First-principles data

crystal & theory & remark & thermodynamic energy threshold E$_{thr}$ at 0 K [eV] \\
\hline
gas-phase dissociative ionization e⁻ + SbH2(SMe) → SbH(SMe)⁺ + H + 2 e⁻ & r2SCAN-D4//ωB97X-D3(BJ) & not checked against measurements & 10.01 \\
gas-phase dissociative ionization e⁻ + SiMe2(NHSiMe3) → SiMe(NHSiMe3) + CH3⁺ + 2 e⁻ & CCSD(T)//ωB97X-D3(BJ) & not checked against measurements & 11.90 \\
Br⁻ production by DEA to gas-phase SnH$_{2}$Br with SnH$_{2}$ as the neutral fragment & PBE0-D3(BJ)//ωB97X-D3(BJ) & not checked against measurements & -0.83 \\
CoCl(PH$_{3}$)⁻ formation by electron attachment to gas-phase CoCl$_{2}$(PH$_{3}$) with loss of a neutral chlorine atom & PBE0-D3(BJ)//ωB97X-D3(BJ) & not checked against measurements & 2.74 \\
dissociative electron attachment to gas-phase Ru(PH$_{3}$) giving Ru⁻ + PH$_{3}$ & PBE0-D3(BJ)//ωB97X-D3(BJ) & not checked against measurements; a species has a lower, rearranged form; an atom's spin-orbit lowering may be too small & 0.31 \\
electron-induced heterolytic cleavage SiOI$_{2}$ → SiOI⁺ + I⁻ in the gas phase & CCSD(T)//ωB97X-D3(BJ) & not checked against measurements & 8.35 \\
gas-phase dissociative ionization e⁻ + SnF4(PMe3) → SnF3(PMe3)⁺ (as loosely held pieces) + F + 2 e⁻ & B2GP-PLYP-D3(BJ)//ωB97X-D3(BJ) & not checked against measurements & 9.74 \\
gas-phase ion-pair formation e⁻ + MoCpMe → MoCp⁺ + CH3⁻ + e⁻ & B2GP-PLYP-D3(BJ)//ωB97X-D3(BJ) & not checked against measurements & 8.84 \\
gas-phase dissociative electron attachment e⁻ + BMe2(NEt2) → BMe2⁻ + NEt2 & PBE0-D3(BJ)//ωB97X-D3(BJ) & not checked against measurements & 5.17 \\
gas-phase dissociative ionization e⁻ + BMe2(SiCl3) → BMe(SiCl3) + CH3⁺ + 2 e⁻ & B2GP-PLYP-D3(BJ)//ωB97X-D3(BJ) & not checked against measurements & 14.05 \\
the gas-phase dissociative ionization e⁻ + TiF2(OH) → TiF(OH) + F⁺ + 2 e⁻ & ωB97M-V//ωB97X-D3(BJ) & not checked against measurements & 23.75 \\
the gas-phase dissociative electron attachment e⁻ + WO2F2 → WO2F⁻ + F & B2GP-PLYP-D3(BJ)//ωB97X-D3(BJ) & not checked against measurements & 3.61 \\
gas-phase dissociative electron attachment e⁻ + CuCp(CO) → Cu(CO) + Cp⁻ & B2GP-PLYP-D3(BJ)//ωB97X-D3(BJ) & not checked against measurements & 2.27 \\
gas-phase ion-pair process e⁻ + MoF(OH) → MoF⁺ + OH⁻ + e⁻ & ωB97M-V//ωB97X-D3(BJ) & not checked against measurements & 10.33 \\
PCl⁻ formation by electron attachment to gas-phase PFCl with loss of a neutral fluorine atom & CCSD(T)//ωB97X-D3(BJ) & not checked against measurements & 3.65 \\
gas-phase dissociative electron attachment e⁻ + ZnCl(StBu) → Zn(StBu)⁻ + Cl & r2SCAN-D4//ωB97X-D3(BJ) & not checked against measurements & 2.92 \\